PBEsol gives the (100) surface of KTlS in Pnma a γ$_{surf}$ of 0.24 J m⁻².

r2SCAN predicts that the NiV$_{2}$O$_{6}$ (100) surface in P2$_{1}$/c, no. 14 has a γ$_{surf}$ of 0.78 J m⁻².

r2SCAN+rVV10 predicts that the NF$_{3}$ (411) surface in I$\bar{4}$3m, no. 217 has a γ$_{surf}$ of 0.07 J m⁻².

r2SCAN+rVV10 predicts that the (102) surface of SiP4SeCl2 in P21/c (remark: perhaps lowered by a distortion) has a γ$_{surf}$ of 0.28 J m⁻².

r2SCAN+U predicts that the (01-12) surface of NiPtRh2O6 in R3 (remark: may be polar) has a γ$_{surf}$ of 1.55 J m⁻².

r2SCAN predicts that the HoRuAsO (102) surface in P4/nmm, no. 129 has a γ$_{surf}$ of 1.34 J m⁻².

r2SCAN predicts that the (100) surface of Zn5Ga16O2N18 in Cm has a γ$_{surf}$ of 0.64 J m⁻².

r2SCAN gives the Gd$_{2}$ReMnB$_{4}$ (101) surface in P2$_{1}$/m, no. 11 a γ$_{surf}$ of 1.45 J m⁻².

r2SCAN predicts that the Al$_{4}$GeAs$_{2}$Se (211) surface in I$\bar{4}$, no. 82 has a γ$_{surf}$ of 0.91 J m⁻².

r2SCAN predicts that the PtAu$_{4}$ (110) surface in I4/m, no. 87 has a γ$_{surf}$ of 1.21 J m⁻².

PBEsol gives the (221) surface of Mo2TcGe in P42/mmc a γ$_{surf}$ of 2.63 J m⁻².

r2SCAN gives the Cs$_{2}$LiBiO$_{3}$ (001) surface in Pnma, no. 62 a γ$_{surf}$ of 0.15 J m⁻².

r2SCAN+rVV10 gives the Mg$_{2}$Cd$_{2}$Te$_{3}$Se (210) surface in C2, no. 5 a γ$_{surf}$ of 0.45 J m⁻².

r2SCAN+rVV10 predicts that the CsTaF$_{6}$ (10$\bar{1}$0) surface in R$\bar{3}$, no. 148 has a γ$_{surf}$ of 0.22 J m⁻².

r2SCAN predicts that the NiPtS$_{2}$ (010) surface in Pmna, no. 53 (no spin) has a γ$_{surf}$ of 0.87 J m⁻².

r2SCAN predicts that the Ta$_{2}$Nb$_{6}$O (001) surface in I4/mmm, no. 139 has a γ$_{surf}$ of 2.56 J m⁻².